Computed values

| Compound | Symmetry | Method | Remark | Net magnetic moment [μB per atom] |
|---|---|---|---|---|
| triclinic Li15TlTa16O48 | No. 2 | r²SCANh | - | 0.00 |
| trigonal Ta3C2 | No. 164 | DFT (r2SCAN) | - | 0.00 |
| triclinic ZnPd7Se16O40 | No. 2 | HSE06+D3 | - | 0.00 |
| trigonal LuCuS2 | No. 156 | DFT (r2SCAN) | - | 0.00 |
| tetragonal SrEuMnO4 | No. 107 | DFT (r2SCAN) | the magnetic order is undecided | 0.44 |
| tetragonal TiIr2 | No. 141 | DFT (r2SCAN) | - | 0.00 |
| triclinic Ag8Zn4Sc3NbF28 | No. 1 | DFT (r2SCAN) | - | 0.00 |
| monoclinic Na2Cu4S3 | No. 12 | DFT (r2SCAN) | - | 0.00 |
| orthorhombic BaAg | No. 62 | DFT (r2SCAN) | - | 0.00 |
| rhombohedral Pb3V2O8 | No. 166 | DFT (r2SCAN) | - | 0.00 |
| D019 Fe3Ga | - | DFT (r2SCAN) | - | 1.84 |
| tetragonal Sb2OS2 | No. 129 | r²SCAN+rVV10 | - | 0.00 |
| tetragonal BaTi2Nb2O6 | No. 123 | hybrid DFT (HSE06) | - | 0.00 |
| tetragonal Ni47Cu16Sn | No. 139 | DFT (r2SCAN) | - | 0.40 |
| monoclinic VSe2I2 | No. 12 | DFT (r2SCAN) | - | 0.00 |
| La2InGe2 | P4/mbm | DFT (r2SCAN) | - | 0.00 |
| Sr32NbV7N32 | P1 | DFT (r2SCAN) | - | 0.00 |
| monoclinic Zr4PSe5 | No. 12 | r²SCAN+rVV10 | - | 0.00 |
| TaBSe | R-3m | optB86b-vdW | - | 0.00 |
| orthorhombic Ac2Ir | No. 62 | DFT (r2SCAN) | - | 0.00 |
| Pd4ZnIn3 | P4/mmm | DFT (r2SCAN) | - | 0.00 |
| tetragonal La8Rh5Cu | No. 82 | DFT (r2SCAN) | - | 0.00 |
| tetragonal BaTe3 | No. 113 | DFT (r2SCAN) | - | 0.00 |
| Sc3Te4 | I4/mmm | DFT (r2SCAN) | - | 0.00 |